Computed values

When lone potassium adatom on suspended monolayer graphene with a subnanometre one-ring pore (six C atoms removed) whose 6 edge atoms are each capped by one fluorine atom (at the site where it adsorbs) is calculated with r²SCAN+rVV10, the q_Bader(K) is 0.95 e, the Hirshfeld spin moment of K is 0.00 Bohr magnetons, the total magnetization is 0 Bohr magnetons and the minimum K–F distance is 2.47 angstrom.
We ran r²SCAN+rVV10 on K adatom on a free-standing 1H-MoTe₂ monolayer containing a single top-layer Te vacancy (landing site when arriving from above) and found that its q_Bader(K) is 0.84 e, its Hirshfeld spin moment of K is 0.01 Bohr magnetons, its total magnetization is 1 Bohr magnetons, its minimum K–Te distance is 3.67 angstrom and its minimum K–Mo distance is 3.78 angstrom.
When one K atom on free-standing monolayer 1H-MoS2 with two neighbouring S vacancies in the upper face (where it lands from above) is calculated with r²SCAN+rVV10, the q_Bader(K) is 0.88 e, the Hirshfeld spin moment of K is 0.01 Bohr magnetons, the total magnetization is 1 Bohr magnetons, the minimum K–S distance is 3.33 angstrom and the minimum K–Mo distance is 3.71 angstrom.
We ran r²SCAN on an extra K atom in amorphous Ta2O5 (charge +1, mean over cells) (remark: a learned potential made the glass) and found that its Bader charge of K at the start of migration is 0.87 e, its net spin moment at the start of migration is 0 Bohr magnetons, its nearest-neighbor distance of K in the initial state of migration is 2.54 angstrom and its distortion energy of the amorphous matrix in the initial state of migration is 0.32 eV.